First-principles data

r2SCAN gives BaTi10S16 [P-1] a net spin moment of 0.0 μ_B/atom.

r2SCAN+U predicts that AcCaO6Pu [P-31c, no. 163] has a net spin moment of 0.0 μ_B/atom.